First-principles data

O vacancy with added N near the interface of monoclinic HfO2(001) on amorphous SiO2, 0.8 Å from interface 2 in m-HfO2 by HSE06 (remark: one site in one model; a metastable level; this method missed its lab check) => E(+1/0) − Ev, m-HfO2 2.65 eV, E(0/-1) − Ev, m-HfO2 2.48 eV